Simulation summary

r²SCAN predicts that SrLaAgSi3 [Fmmm] has a lightness (L*) of 72, an a* (CIELAB colour) of -6, a yellowness (b*) of -1 and a CIELAB chroma C* of 6.

r²SCAN gives Y2PtAl8 [P4/mmm] a lightness (L*) of 79, an a* (CIELAB colour) of 0.00, a yellowness (b*) of -3 and a CIELAB chroma C* of 3.

r²SCAN gives LaNi4B [P6/mmm] a lightness (L*) of 81, an a* (CIELAB colour) of -1, a yellowness (b*) of 6 and a CIELAB chroma C* of 6.

r²SCAN predicts that ScRhGa2 [Cmcm] has a lightness (L*) of 75, an a* (CIELAB colour) of 6, a yellowness (b*) of 2 and a CIELAB chroma C* of 6.

r²SCAN gives Ag4In [I4/m] a lightness (L*) of 88, an a* (CIELAB colour) of 4, a yellowness (b*) of 4 and a CIELAB chroma C* of 5.

r²SCAN gives Rh2AuZn9 [P4/mmm] a lightness (L*) of 81, an a* (CIELAB colour) of 2, a yellowness (b*) of 5 and a CIELAB chroma C* of 6.

r²SCAN+rVV10 predicts that Y4Te7 [P-42m] has a lightness (L*) of 60, an a* (CIELAB colour) of 1, a yellowness (b*) of -11 and a CIELAB chroma C* of 11.

r²SCAN predicts that La2PdGa10 [I4/mmm] has a lightness (L*) of 82, an a* (CIELAB colour) of 1, a yellowness (b*) of 0.00 and a CIELAB chroma C* of 1.

r²SCAN gives YMg4Pt5 [P4/mmm] a lightness (L*) of 85, an a* (CIELAB colour) of 1, a yellowness (b*) of 8 and a CIELAB chroma C* of 8.

r²SCAN predicts that La4Rh2Au5 [P2/m] has a lightness (L*) of 75, an a* (CIELAB colour) of 1, a yellowness (b*) of 0.00 and a CIELAB chroma C* of 1.

r²SCAN gives YPd2Zn2 [I4/mmm] a lightness (L*) of 84, an a* (CIELAB colour) of 3, a yellowness (b*) of 17 and a CIELAB chroma C* of 17.

r²SCAN gives Ni8GaAs2 [C2/m] a lightness (L*) of 80, an a* (CIELAB colour) of 0.00, a yellowness (b*) of 7 and a CIELAB chroma C* of 7.